Q: What does Boltzmann equation in r²SCAN+rVV10 give for NbS2Cl2 (No. 15) (temperature: 300)?
A: The orientation-averaged phonon thermal conductivity at 300 K from r²SCAN Boltzmann transport calculations is 6.33 W/(m K), the r2SCAN BTE phonon thermal conductivity κ_ph in the direction of poorest heat conduction at 300 K is 1.01 W/(m K), the ratio of the largest to the smallest principal lattice thermal conductivity at 300 K in r2SCAN with van der Waals interactions is 10.2, the mean fractional phonon linewidth ⟨Γ/ω⟩ at T = 300 K from vdW-corrected r²SCAN is 0.9 % and the fractional contribution of intermode tunnelling to κ_ph at T = 300 K from the phonon Boltzmann equation in r2SCAN is 3 %.